near-interfacial V_O in model 2 of an amorphous SiO2/InGaZnO4 bilayer, both layers amorphous (1.8 Å into the amorphous SiO2 from interface 1, total charge 0, reaction: among the atoms of Si-Si + H2S, a step that breaks In-O, In-O, In-O, Zn-O, O-H, Si-S and S-H and forms Ga-O, In-O, In-O, In-O, In-O, In-S, Zn-S, Zn-O, O-H, Si-S and Si-H) was studied in r2SCAN+rVV10 (remark: one path at one site in one model; may include a change elsewhere in the stack; not checked against measurements), where its final-state energy, EFS, with the bare neutral site and H2S in the gas phase as the energy zero equals -3.72 eV.